Calculated properties

At the PET-MAD-S 1.6+D3(BJ) (machine-learned potential) level, La4SiGeBr4 (P2/m, #10) (+1.2% [100]/[010] shear strain) shows an energy relative to the unstrained cell of 0.350 meV/atom and a shear stress of 0.283 GPa.
According to r²SCAN, Al4CdAs2P2S (Pm, #6) (biaxial ε_∥ = +1.5%, (001) plane) has an energy relative to the unstrained cell of 4.957 meV/atom and a mean in-plane stress, positive in tension of 2.389 GPa.
According to N12, Sb4Te3 (R-3m, #166) (uniaxial strain ε = -4.5% along [11-20]) has an energy relative to the unstrained cell of 9.875 meV/atom and a uniaxial stress, positive in tension of -2.167 GPa.
According to SevenNet-l3i5 (machine-learned potential), AuCs2H5 (I4mm, #107) (biaxial ε_∥ = -3%, (001) plane) has an energy relative to the unstrained cell of 2.455 meV/atom and a mean in-plane stress, positive in tension of -0.601 GPa.
At the r²SCAN level, Ga3AlMg4Ba4 (I4mm, #107) (uniaxial strain ε = +1.5% along [110]) shows an energy relative to the unstrained cell of 1.148 meV/atom and a uniaxial stress, positive in tension of 0.874 GPa.
According to PET-MAD-S 1.6 (machine-learned potential), In4Se3 (Pnnm, #58) (+1.8% [010]/[001] shear strain) has an energy relative to the unstrained cell of 0.672 meV/atom and a shear stress of 0.419 GPa.
At the PET-OMat-S (machine-learned potential) level, Co2Ru3 (I4/mmm, #139) (uniaxial strain ε = +2.4% along [001]) shows an energy relative to the unstrained cell of 4.629 meV/atom and a uniaxial stress, positive in tension of 4.733 GPa.
At the MACE-MPA-0 (machine-learned potential) level, MoW5N6 (P3m1, #156) (biaxial ε_∥ = +1%, (0001) plane) shows an energy relative to the unstrained cell of 2.523 meV/atom and a mean in-plane stress, positive in tension of 3.331 GPa.
At the r2SCAN+D3(BJ) level, YLuCl2Br4 (C2) (+1.5% biaxial strain in the (001) plane, other dimensions held) shows an energy relative to the unstrained cell of 1.572 meV/atom and a mean in-plane stress, positive in tension of 0.612 GPa.
At the PET-OMat-S (machine-learned potential) level, Cu6GaSb (Pmm2) (+4.5% shear strain between [001] and [100]) shows an energy relative to the unstrained cell of 4.287 meV/atom and a shear stress of 2.220 GPa.
According to SevenNet-l3i5 (machine-learned potential), 4H-ZnS (+2% strain along [0001], no Poisson relaxation) has an energy relative to the unstrained cell of 3.102 meV/atom and a uniaxial stress, positive in tension of 2.417 GPa.
At the r²SCAN level, Al6N2P3As (P3m1, #156) (biaxial ε_∥ = +1%, (0001) plane) shows an energy relative to the unstrained cell of 2.040 meV/atom and a mean in-plane stress, positive in tension of 1.946 GPa.
At the SevenNet-0 (machine-learned potential) level, Ni5Fe2Cr (I4/mmm, #139) ((001) in-plane biaxial strain of -3%, no out-of-plane cell relaxation) shows an energy relative to the unstrained cell of 19.50 meV/atom and a mean in-plane stress, positive in tension of -9.873 GPa.
According to MEAM (force field), Co3Ni (P63/mmc) (-2.4% uniaxial strain along [1-100], other dimensions held) has an energy relative to the unstrained cell of 7.377 meV/atom and a uniaxial stress, positive in tension of -9.214 GPa.
At the r2SCAN-L level, AuAgPt6 (P4/mmm, #123) ((001) in-plane biaxial strain of +3%, no out-of-plane cell relaxation) (remark: doubtful) shows an energy relative to the unstrained cell of 34.96 meV/atom.
According to MEAM (force field), Ni4Pt (I4/m, #87) (biaxial ε_∥ = +2.4%, (001) plane) has an energy relative to the unstrained cell of 10.79 meV/atom and a mean in-plane stress, positive in tension of 6.173 GPa.
At the PBEsol+U level, anatase (TiO2) (biaxial ε_∥ = +1%, (001) plane) shows an energy relative to the unstrained cell of 2.153 meV/atom and a mean in-plane stress, positive in tension of 3.027 GPa.
At the PET-MAD-S 1.6 (machine-learned potential) level, WTa2SiC4 (P3m1, #156) ((0001) in-plane biaxial strain of +2.25%, no out-of-plane cell relaxation) shows an energy relative to the unstrained cell of 18.28 meV/atom and a mean in-plane stress, positive in tension of 9.739 GPa.
At the PET-OMAD-S (machine-learned potential) level, PtRhV4 (F-43m, #216) (biaxial ε_∥ = +2.4%, (001) plane) shows an energy relative to the unstrained cell of 14.29 meV/atom and a mean in-plane stress, positive in tension of 7.038 GPa.
According to PET-OMAD-S (machine-learned potential), AlZn3Ba4 (Pmm2, #25) (+0.75% [100]/[001] shear strain) has an energy relative to the unstrained cell of 0.001 meV/atom and a shear stress of 0.025 GPa.
At the SOGGA level, Hg2Zn2S3Te (R3m) (-1% biaxial strain in the (11-20) plane) shows an energy relative to the unstrained cell of 1.271 meV/atom and a mean in-plane stress, positive in tension of -0.868 GPa.
According to CHGNet 0.3.0 (machine-learned potential), Co2LiIO6 (R3, #146) (biaxial ε_∥ = -0.75%, (10-10) plane) (remark: doubtful: the cells may differ in a second way, such as a distortion that only some of them made, so their differences needn't come from the stated change) has an energy relative to the unstrained cell of 0.638 meV/atom and a mean in-plane stress, positive in tension of -1.297 GPa.
According to PET-OMAD-S (machine-learned potential), Ni8Nb3Ta (P3m1, #156) (biaxial ε_∥ = +0.5%, (10-10) plane) has an energy relative to the unstrained cell of 0.589 meV/atom and a mean in-plane stress, positive in tension of 1.525 GPa.
According to PET-OMAD-S (machine-learned potential), Lu2C2N4O (C2/c, #15) (biaxial ε_∥ = -0.5%, (001) plane) has an energy relative to the unstrained cell of 0.303 meV/atom and a mean in-plane stress, positive in tension of -0.888 GPa.
According to r²SCAN, CsLaCdTe3 (Cmcm) (+1.5% uniaxial strain along [100], other dimensions held) has an energy relative to the unstrained cell of 1.067 meV/atom and a uniaxial stress, positive in tension of 0.626 GPa.
According to SevenNet-0+D3(BJ) (machine-learned potential), ZnBa3Se4 (R-3c, #167) (uniaxial strain ε = +0.8% along [0001]) has an energy relative to the unstrained cell of 0.309 meV/atom and a uniaxial stress, positive in tension of 0.375 GPa.
At the PET-OMAD-S (machine-learned potential) level, IrRu3 (P3m1, #156) (biaxial ε_∥ = -3.6%, (0001) plane) shows an energy relative to the unstrained cell of 84.13 meV/atom and a mean in-plane stress, positive in tension of -30.53 GPa.
According to PET-OMat-S (machine-learned potential), Zn2PdY3 (P4/mmm, #123) (+2.4% strain along [001], no Poisson relaxation) has an energy relative to the unstrained cell of 3.884 meV/atom and a uniaxial stress, positive in tension of 2.228 GPa.
At the r²SCAN level, Zn3SSeTe (Imm2, #44) (uniaxial strain ε = -3% along [010]) shows an energy relative to the unstrained cell of 5.695 meV/atom and a uniaxial stress, positive in tension of -2.600 GPa.
According to PET-OMat-S (machine-learned potential), Ti2LaBaN5 (P4/mmm, #123) (+1.5% strain along [001], no Poisson relaxation) has an energy relative to the unstrained cell of 2.116 meV/atom and a uniaxial stress, positive in tension of 3.060 GPa.
According to HSE, HgCd4S4Te (Cm, #8) ((001) in-plane biaxial strain of +1.6%, no out-of-plane cell relaxation) (remark: doubtful: two programs disagree under PBEsol) has an energy relative to the unstrained cell of 4.496 meV/atom.
At the GGA-PBEsol level, W2MoCo3 (Pmm2) (+2.4% biaxial strain in the (010) plane) (remark: doubtful) shows an energy relative to the unstrained cell of 10.47 meV/atom.